Calculated properties

gaseous AlCl(NCO), name: chloro(isocyanato)aluminium
functional: binary-encounter-Bethe (BEB) theory on G0W0 levels//ωB97X-D3(BJ)
remark: not checked against measurements
energy of the electron-impact ionisation cross-section maximum: 74 eV

gaseous Sn(hmds)(OH), name: (bis(trimethylsilyl)amido)(hydroxo)tin
functional: binary-encounter-Bethe (BEB) theory on Hartree-Fock orbitals with an ωB97M-V threshold
remark: not checked against measurements
energy of the electron-impact ionisation cross-section maximum: 72 eV

gaseous InF2(OH), name: difluoro(hydroxo)indium
functional: binary-encounter-Bethe (BEB) theory on G0W0 levels//ωB97X-D3(BJ)
remark: not checked against measurements
energy of the electron-impact ionisation cross-section maximum: 109 eV

gaseous GaF3(NCMe), name: (acetonitrile)trifluorogallium
functional: binary-encounter-Bethe (BEB) theory on G0W0 levels//ωB97X-D3(BJ)
remark: not checked against measurements
energy of the electron-impact ionisation cross-section maximum: 102 eV